Formula & Space group & System & Theory & no. of unpaired electrons for defect charge +2 & no. of unpaired electrons for defect charge +1 & no. of unpaired electrons for defect charge 0 & no. of unpaired electrons for defect charge -1 & no. of unpaired electrons for defect charge -2 \\
\hline
β-Mg2P2O7 & C2/m & interstitial O & r2SCAN with HSE06 band edges & 0.00 & 1 & 0.00 & 1 & 0.00 \\